DFT results

At the r²SCAN ΔSCF level, a complex of a scandium substitutional on hafnium and a zirconium substitutional on hafnium (Sc(Hf)–Zr(Hf)) in monoclinic hafnia in P2_1/c (charge -1, atom: Sc with 7 O at 2.06 to 2.32 Å, part of the defect) (remark: such values missed their lab check, which had only other elements) shows a Sc 2p XPS chemical shift vs. Sc on the Hf site (q = -1) of 0.02 eV, a Sc 2p BE shift due to initial-state effects, relative to the Sc-on-Hf defect at q = -1 of 0.02 eV and a core-hole screening contribution to the Sc 2p binding-energy shift with respect to substitutional Sc_Hf with charge -1 of 0.00 eV.